Simulation summary

| crystal | symmetry | case | method | remark | average electron effective mass [m₀] | experiment |
|---|---|---|---|---|---|---|
| Y2AsPO8 | I-4m2 | - | DFT-LDA | - | 0.71 | - |
| AlIn4P2As3 | No. 8 | - | DFT-LDA | doubtful: the gap is so narrow that the bands may be inverted | 0.03 | - |
| hafnium tin nitride (HfSn2N4) | No. 11 | - | GGA-PBEsol | - | 0.29 | - |
| matlockite-type BaFCl | No. 129 | - | DFT-LDA | - | 0.56 | - |
| TiHfSi8C10 | No. 8 | - | GGA-PBEsol | - | 0.37 | - |
| ZnCd2WN4 | Pc | - | r²SCAN | - | 0.75 | - |
| magnesium lead iodide (MgPb3I8) | No. 10 | - | PBEsol+D3 | - | 0.37 | - |
| Sb8Te4SeS7 | Pm | - | r2SCAN+rVV10 | - | 0.28 | - |
| HfSSe | P3m1 | sheet, 1 layer | GGA-PBE | - | 0.36 | - |
| lithium metagallate | No. 92 | - | r²SCAN | - | 0.41 | - |
| cesium rubidium fluoride (CsRb3F4) | No. 221 | - | r²SCAN | - | 0.47 | - |
| indium(II) sulfide | No. 194 | - | PBE+D3(BJ) | - | 0.14 | InS (orthorhombic, Pnnm): electron mass = 0.4 m_e |
| cubic perovskite rubidium calcium trichloride | - | - | RPBE | - | 0.61 | - |
| In6Te2SeS3 | Cm | - | r2SCAN+D4 | - | 0.15 | - |
| yttrium tantalum niobium oxide (Y6TaNbO14) | No. 12 | - | GGA-PBE | doubtful | 2.50 | - |
| hafnium zirconium oxide (HfZr3O8) | No. 1 | - | GGA-PBEsol | - | 1.39 | - |
| MoWSeTe3 | No. 6 | - | rev-vdW-DF2 | doubtful | 0.52 | - |
| strontium zirconium tin oxide (Sr2ZrSnO6) | No. 127 | - | GGA-PBE | - | 0.38 | - |
| Cs2TeBr5Cl | No. 107 | - | r²SCAN | - | 0.45 | - |
| lanthanum yttrium aluminum oxide (LaY5Al2O12) | No. 8 | - | GGA-PBEsol | - | 0.50 | - |
| Ga2SeS | No. 186 | ultrathin sheet, 3 monolayers | GLLB-SC | - | 0.46 | - |
| 1T-HfS2 | P-3m1 | sheet, 1 layer | r2SCAN+D3(BJ) | - | 0.45 | - |
| cesium manganese cobalt sulfide (Cs4MnCoS4) | No. 23 | - | GGA-PBE | doubtful | 4.83 | - |
| CdHgZn2S4 | Cm | - | GGA-PBEsol | - | 0.11 | - |